According to DFT (r2SCAN), Fe3Ni12Zn in P4/mmm has a Fe–Ni nearest-neighbor distance of 2.45 angstrom, a Ni–Ni nearest-neighbor distance of 2.47 angstrom and a Ni–Zn nearest-neighbor distance of 2.49 angstrom.
According to DFT (r2SCAN), Sc5Rh2 in Ibam has a Sc–Rh nearest-neighbor distance of 2.54 angstrom.
At the DFT (r2SCAN) level, Ni15PdAl4 in P4/mmm shows a Ni–Al nearest-neighbor distance of 2.48 angstrom, a Ni–Ni nearest-neighbor distance of 2.49 angstrom and a Ni–Pd nearest-neighbor distance of 2.51 angstrom.
According to r2SCAN+U, SrCuRuO5 in C2/c has a Cu–O nearest-neighbor distance of 1.87 angstrom, a Ru–O nearest-neighbor distance of 1.90 angstrom and a Sr–O nearest-neighbor distance of 2.52 angstrom.
According to DFT (r2SCAN), NbCuSi in P4/nmm has a Cu–Si nearest-neighbor distance of 2.38 angstrom and a Nb–Si nearest-neighbor distance of 2.62 angstrom.
According to DFT (r2SCAN), Sc4Ir3Ag in R-3m has a Sc–Ir nearest-neighbor distance of 2.76 angstrom and a Sc–Ag nearest-neighbor distance of 2.84 angstrom.
At the DFT (r2SCAN) level, Sc3Mg in Immm shows a Sc–Mg nearest-neighbor distance of 3.06 angstrom.
At the r2SCAN+U level, InUCl4 in C2/c shows a U–Cl nearest-neighbor distance of 2.73 angstrom and an In–Cl nearest-neighbor distance of 2.93 angstrom.
According to DFT (r2SCAN), Mg7Ga in I4/mmm has a Mg–Ga nearest-neighbor distance of 3.05 angstrom and a Mg–Mg nearest-neighbor distance of 3.05 angstrom.
According to r2SCAN+rVV10, CaCuCl3 in C2/c has a Cu–Cl nearest-neighbor distance of 2.25 angstrom and a Ca–Cl nearest-neighbor distance of 2.71 angstrom.
According to r2SCAN+U, CaCuCo2F8 in Cmmm has a Cu–F nearest-neighbor distance of 1.95 angstrom, a Co–F nearest-neighbor distance of 2.02 angstrom and a Ca–F nearest-neighbor distance of 2.23 angstrom.
According to DFT (r2SCAN), Sr2InNbO6 in Fm-3m has a Nb–O nearest-neighbor distance of 1.97 angstrom, an In–O nearest-neighbor distance of 2.12 angstrom and a Sr–O nearest-neighbor distance of 2.89 angstrom.
According to DFT (r2SCAN), La3Zn3Al8 in Immm has a Zn–Al nearest-neighbor distance of 2.57 angstrom, an Al–Al nearest-neighbor distance of 2.70 angstrom, a La–Zn nearest-neighbor distance of 3.22 angstrom and a La–Al nearest-neighbor distance of 3.24 angstrom.
At the DFT (r2SCAN) level, HfMnIn5 in P4/mmm shows a Mn–In nearest-neighbor distance of 2.76 angstrom, an In–In nearest-neighbor distance of 3.03 angstrom and a Hf–In nearest-neighbor distance of 3.14 angstrom.
At the r2SCAN+U+rVV10 level, Tl3TiBr6 in P21/c shows a Ti–Br nearest-neighbor distance of 2.59 angstrom and a Tl–Br nearest-neighbor distance of 3.20 angstrom.
According to r2SCAN+rVV10, GeN4H10F6 in P21/c has a N–H nearest-neighbor distance of 1.02 angstrom and a Ge–F nearest-neighbor distance of 1.79 angstrom.
At the DFT (r2SCAN) level, WFeB in Pnma shows a Fe–B nearest-neighbor distance of 2.14 angstrom and a W–B nearest-neighbor distance of 2.33 angstrom.
At the DFT (r2SCAN) level, ScPtAg in Cmcm shows a Sc–Pt nearest-neighbor distance of 2.79 angstrom and an Ag–Ag nearest-neighbor distance of 2.80 angstrom.
According to DFT (r2SCAN), Sc5MnRh6 in Immm has a Sc–Rh nearest-neighbor distance of 2.69 angstrom and a Mn–Rh nearest-neighbor distance of 2.75 angstrom.
At the DFT (r2SCAN) level, TaPt6In in P4/mmm shows a Pt–Pt nearest-neighbor distance of 2.76 angstrom, a Ta–Pt nearest-neighbor distance of 2.76 angstrom and a Pt–In nearest-neighbor distance of 2.82 angstrom.
At the DFT (r2SCAN) level, VPd5P in P4/mmm shows a Pd–P nearest-neighbor distance of 2.42 angstrom and a V–Pd nearest-neighbor distance of 2.76 angstrom.
According to DFT (r2SCAN), Y3TeO7 in Cmcm has a Te–O nearest-neighbor distance of 2.03 angstrom and an Y–O nearest-neighbor distance of 2.20 angstrom.
According to r2SCAN+rVV10, AgV4Te8 in R-3m has a V–Te nearest-neighbor distance of 2.71 angstrom and an Ag–Te nearest-neighbor distance of 2.91 angstrom.
At the r2SCAN+rVV10 level, Ag2MnAlTe4 in I-4 shows an Al–Te nearest-neighbor distance of 2.62 angstrom, a Mn–Te nearest-neighbor distance of 2.67 angstrom and an Ag–Te nearest-neighbor distance of 2.75 angstrom.